Simulation summary

An In substitutional on Hf complexed with a Zr substitutional on Hf in m-HfO2 (charge +1, spin 1, about C1 symmetry, nucleus: O with 3 Hf at 2.10 to 2.15 Å and 1 O at 2.32 Å, 5.05 Å from the atom with the most spin) was studied in DD-PBE0 on HSE06 geometries, where its isotropic ¹⁷O hyperfine coupling a equals -23.4 MHz, its axial ¹⁷O hyperfine coupling b (A∥ = a + 2b) equals -26.7 MHz, its quadrupole coupling eQVzz/h of ¹⁷O equals -5.10 MHz and its net spin on the atom (in its Voronoi cell) equals 0.327 electrons.
Within LAK on r²SCAN geometries, an In atom (bonded to 6 O; 3.30 Å from the defect) at an O vacancy holding two H (charge +2; as one H on metal and a hydroxyl; the missing O was bonded to 3 In; nearest metals In at 1.9 Å, In at 2.3 Å, In at 2.7 Å, Zn at 3.3 Å and Zn at 3.4 Å) in In-Zn-O in the amorphous phase (In:Zn at. ratio 1:1) (remark: such values missed their lab check, which had only other elements; a learned potential made the glass; includes a lasting rearrangement of the glass) is found to have a quadrupole coupling C_Q of ¹¹⁵In of 109 MHz.
N(CH3)2(ads) → CH3NCH2(ads) + H(ads) on Mo3Si(110) (Si termination, N precoverage 14.8 nm⁻²) (slab area 1.35 × 10⁻¹⁴ cm² per cell) was studied in harmonic transition-state theory on rev-vdW-DF2 (remark: this method missed its lab check on clean surfaces' barriers; the surface itself rearranges; the layer rearranges into a lower form than its reference; the layer has a lower arrangement that the search missed; counts from the reactant's rearranged layer; may include a further rebuilding of the surface), where its log10 of the forward rate constant in s⁻¹ (200 °C) equals 1.6, its log10 of the forward rate constant in s⁻¹ (300 °C) equals 3.5 and its log10 of the forward rate constant in s⁻¹ (400 °C) equals 4.8.
Within PBE0-D3(BJ) on r²SCAN+rVV10 geometries, the reaction Si-Si + NH3 → Si-NH2 + H-Si of one molecule with one Si-Si bond in amorphous Si40O70 (SiOₓ, x = 1.75) (reaction at one typical bond 2.31 Å long, with 3 O and 1 Si around the attacked silicon and 3 O and 1 Si around the outgoing one, whose remaining bonds lie 104°, 112° and 113° from the reacting bond) (remark: barely checked against measurements; the glass is a bond-switching model; other bonds change too; probably about 0.2 eV too low, to judge by coupled cluster on molecules; includes the molecule's move from another atom, where it may react more easily) is found to have an activation barrier (from the molecule's lowest state beside the bond) of 3.01 eV.
An O atom (bonded to 2 In, 1 Ga and 1 Zn; 3.67 Å from the defect) at an O vacancy (charge 0; the missing O was bonded to 2 In and 1 Ga; nearest metals Ga at 1.6 Å, In at 1.8 Å, In at 2.5 Å, In at 3.3 Å and In at 3.5 Å) in amorphous In-Ga-Zn oxide (In:Ga:Zn = 4:1:1) was studied in LAK on r²SCAN geometries (remark: such values missed their lab check; a learned potential made the glass), where its quadrupole coupling C_Q of ¹⁷O equals -2.01 MHz.
Within HSE06 hybrid DFT, C on N's site next to Sc on Al's site in wurtzite AlN (P63mc) (charge 0, spin 1/2, about C3v symmetry, nucleus: Al with 4 N at 1.90 to 1.91 Å, 2.84 Å from the atom with the most spin) is found to have a quadrupole coupling eQVzz/h of ²⁷Al of 2.77 MHz, a field-gradient asymmetry η of 0.00, a net spin on the atom (in its Voronoi cell) of 0.002 electrons and a net p spin on the atom (in its PAW sphere) of -0.002 electrons.
the complexation reaction [Co(H2PO4)2(H2O)4] + H2PO4⁻ → [Co(H2PO4)3(H2O)3]⁻ + H2O in water (ligand, in any protonation state: phosphate) was studied in PBE0-D3(BJ)/SMD//B3LYP-D4 with 12 explicit outer waters (remark: the same calculation in ωB97M-V/SMD missed its lab check; the method's mean absolute error on like measurements is 3.3 log units), where its log10 of the binding constant at 25 °C equals -1.3.
Within HSE06 hybrid DFT, interstitial Mo in Si2CN4 (No. 41) (remark: a lower state may be missing; the carriers may be the host's own; a charge may not be stable; this method missed its lab check) is found to have a lowest stable charge of -4 e.
Within r2SCAN meta-GGA, a C substitutional on O complexed with an Y substitutional on Hf in ordered Hf0.5Zr0.5O2 (No. 7) (polar orthorhombic phase, alternating Hf/Zr (001) layers, charge state -1, O site coordinated by 2 Hf (2.12–2.24 Å) and 2 Zr (2.15–2.26 Å)) is found to have a Bader charge of O (one atom 2.8 Å from the defect's centre) of -1.35 e, a Bader charge of Zr (one atom 2.9 Å from the defect's centre) of 2.56 e, a Bader charge of O (one atom 2.9 Å from the defect's centre) of -1.36 e, a Bader charge of O (one atom 3.0 Å from the defect's centre) of -1.33 e, a Bader charge of O (one atom 3.1 Å from the defect's centre) of -1.32 e and a Bader charge of O (one atom 3.2 Å from the defect's centre) of -1.33 e.
Within r²SCAN+rVV10, the reaction NiI2* → NiI2(g) at the added Ni atom (originally bonded to 4 Cl) on NiCl2(10-14) with one added NiCl2 unit (1.44 nm² cell) (remark: not checked against measurements; a lower magnetic state may exist) is found to have a desorption energy of the etch product of 1.48 eV.
Within r²SCAN+rVV10, Mg cluster with 6 atoms on Ta(110) (lowest-energy structure lying parallel to the surface) is found to have a shortest Mg-Mg distance within the cluster of 3.08 Å, a shortest distance to a surface Ta atom of 2.86 Å, a net Hirshfeld spin moment on the cluster of 0.0 μB and an adhesion energy against the free cluster frozen in this shape (positive if bound) of 12.05 eV.
Within r²SCAN on HSE06 geometries, an In substitutional on Ga complexed with the O self-interstitial in monoclinic Ga2O3 (charge -1, spin 1/2, on the Ga site with 6 O at a mean 2.00 Å, about C1 symmetry, nucleus: O with 3 Ga at 1.80 to 1.97 Å, 4.54 Å from the atom with the most spin) (remark: this charge is never the stable one) is found to have a quadrupole coupling eQVzz/h of ¹⁷O of 6.20 MHz and a net spin on the atom (in its Voronoi cell) of 0.020 electrons.
Within r²SCAN with HSE06 band edges, a Si substitutional on Al in ordered In0.25Al0.75As (No. 215) (ordered alloy, elemental reference states for all atomic chemical potentials) (remark: not checked against measurements) is found to have a formation energy with Fermi level in mid gap of 1.49 eV and a most stable charge with Fermi level in mid gap of 1 e.
Mo3Al (No. 223) (structure type Cr3Si, tensile axis ∥ [110], other σij = 0) was studied in r2SCAN meta-GGA, where its true tensile stress (at 15% tensile strain) equals 28.8 GPa, its true tensile stress (at 17.5% tensile strain) equals 30.5 GPa, its true tensile stress (at 20% tensile strain) equals 31.3 GPa, its true tensile stress (at 22.5% tensile strain) equals 31.7 GPa, its true tensile stress (at 25% tensile strain) equals 31.5 GPa and its true tensile stress (at 27.5% tensile strain) equals 30.9 GPa.
Within B3LYP-D4/C-PCM with no outer waters, the [Ce(C5HF6O2)(H2O)6]²⁺ complex in water (square antiprismatic, doublet, ligand bound by 2 carbonyl O; ligand, in any protonation state: hexafluoroacetylacetonate) is found to have a shortest bond length from Ce to the ligand's carbonyl O of 2.471 Å, a longest bond length from Ce to the ligand's carbonyl O of 2.478 Å, a shortest bond length from Ce to water of 2.561 Å and a longest bond length from Ce to water of 2.590 Å.
Within TASK, an O vacancy with added N near the interface of amorphous Al2O3 on bixbyite In2O3(001) (2.4 Å into the bixbyite In2O3 from interface 1) (remark: one site in one model; the defect moves or rebonds away from this site; includes a wider rearrangement of the stack; an unsure charge correction; the same calculation in HSE06 missed its lab check) is found to have a transition level above valence band of bixbyite In2O3 (+4/0) of 0.84 eV.